At the transition-state theory on r²SCAN+rVV10 level, the reaction Si-H + HF → Si-F + H2 of one molecule with one Si-H bond in hydrogenated amorphous silicon, with 10% H (modelled as H12Si108) (at one 1.49 Å bond picked as typical, with the attacked Si bonded to 2 H and 2 Si, and the leaving H to 1 Si) (remark: not checked against measurements; a learned potential made the glass; some cells of the glass have a lower form; no tunnelling or back reaction) shows a decadic logarithm of the rate in s⁻¹, normalised per bond, with the dissolved molecules in equilibrium with 1 bar of gas at 400 °C of -3.2 and a decadic logarithm of the rate in s⁻¹, normalised per bond, with the dissolved molecules in equilibrium with 1 bar of gas at 900 °C of 0.8.

At the transition-state theory on r²SCAN+rVV10 level, the reaction Si-O + NH3 → Si-NH2 + H-O of one molecule with one Si-O bond in MgSiO3 in non-crystalline form (local environment of one typical 1.61 Å bond: 4 O around the attacked Si, 1 Si and 3 Mg around the departing O, with angles of 82°, 99° and 113° to the bond at the latter) (remark: not checked against measurements; a learned potential made the glass; other bonds change too; may be several orders of magnitude too high; the search is unsure in glasses with a metal; the attacked bond doesn't fully break; no tunnelling or back reaction) shows a decadic logarithm of the rate in s⁻¹, normalised per bond, with the dissolved molecules in equilibrium with 1 bar of gas at 25 °C of -36.3.

At the transition-state theory on r²SCAN+rVV10 level, the reaction Si-O + H2O → Si-OH + H-O of one molecule with one Si-O bond in amorphous Na2Si2O5 (at one 1.56 Å bond picked as typical, with the attacked Si bonded to 4 O, and the leaving O to 1 Si and 3 Na at angles of 112°, 113° and 144° to the bond) (remark: not checked against measurements; a learned potential made the glass; other bonds change too; the search is unsure in glasses with a metal; the attacked bond doesn't fully break; includes a lasting rearrangement of the glass; no tunnelling or back reaction) shows a decadic logarithm of the rate in s⁻¹, normalised per bond, with the dissolved molecules in equilibrium with 1 bar of gas at 400 °C of -2.9 and a decadic logarithm of the rate in s⁻¹, normalised per bond, with the dissolved molecules in equilibrium with 1 bar of gas at 900 °C of 0.5.

At the transition-state theory on r²SCAN+rVV10 level, the reaction Si-O + H2O → Si-OH + H-O of one molecule with one Si-O bond in ZrSiO4 in non-crystalline form (at one 1.67 Å bond of the attacked SiO4 unit, selected for low transition-state energy, the leaving O bound to 1 Si and 2 Zr at 98° and 105° from the bond) (remark: not checked against measurements; a learned potential made the glass; other bonds change too; may be several orders of magnitude too high; the search is unsure in glasses with a metal; rough, as the saddle's unstable mode wasn't resolved; no tunnelling or back reaction) shows a decadic logarithm of the rate in s⁻¹, normalised per bond, with the dissolved molecules in equilibrium with 1 bar of gas at 25 °C of 1.4.

According to transition-state theory on r²SCAN+rVV10, the reaction Si-N + H2O → Si-OH + H-N of one molecule with one Si-N bond in Hf2Si2O5N2 in non-crystalline form (one site chosen for a low TS energy: bond length 1.69 Å, Si under attack bound to 3 O and 1 N, departing N bound to 1 Si and 3 Hf at 95°, 97° and 138° from the bond) (remark: not checked against measurements; a learned potential made the glass; other bonds change too; may be several orders of magnitude too high; the search is unsure in glasses with a metal; the attacked bond doesn't fully break; no tunnelling or back reaction) has a decadic logarithm of the rate in s⁻¹, normalised per bond, with the dissolved molecules in equilibrium with 1 bar of gas at 25 °C of 1.0.

According to transition-state theory on r²SCAN+rVV10, the reaction Si-O + H2O → Si-OH + H-O of one molecule with one Si-O bond in Al2SiO5 in non-crystalline form (one representative site, d(Si–O) = 1.61 Å, ∠Si–O–Si = 144°, attacked Si bound to 4 O, leaving O to 2 Si) (remark: not checked against measurements; a learned potential made the glass; other bonds change too; may be several orders of magnitude too high; the search is unsure in glasses with a metal; the highest of 2 saddles; a higher saddle may lie on the way; no tunnelling or back reaction) has a decadic logarithm of the rate in s⁻¹, normalised per bond, with the dissolved molecules in equilibrium with 1 bar of gas at 25 °C of -29.8.

At the transition-state theory on r²SCAN+rVV10 level, the reaction La-O + NH3 → La-NH2 + H-O of one molecule with one La-O bond in LaAlO3 in non-crystalline form (at one 2.37 Å bond picked for a low product, with the attacked La bonded to 6 O, and the leaving O to 4 La at angles of 96°, 115° and 138° to the bond) (remark: not checked against measurements; a learned potential made the glass; other bonds change too; may be several orders of magnitude too high; the search is unsure in glasses with a metal; the attacked bond doesn't fully break; no tunnelling or back reaction) shows a decadic logarithm of the rate in s⁻¹, normalised per bond, with the dissolved molecules in equilibrium with 1 bar of gas at 25 °C of -15.0.

At the transition-state theory on r²SCAN+rVV10 level, the reaction Ti-O + HF → Ti-F + H-O of one molecule with one Ti-O bond in TiO2 in non-crystalline form (one scissile bond of 1.78 Å selected for a low-lying transition state, with 5 O around the target Ti and 2 Ti around the leaving O, whose other bond is at 131° to it) (remark: not checked against measurements; a learned potential made the glass; other bonds change too; may be several orders of magnitude too high; the search is unsure in glasses with a metal; the attacked bond doesn't fully break; the energy may include a settling of the glass; no tunnelling or back reaction) shows a decadic logarithm of the rate in s⁻¹, normalised per bond, with the dissolved molecules in equilibrium with 1 bar of gas at 25 °C of 9.6.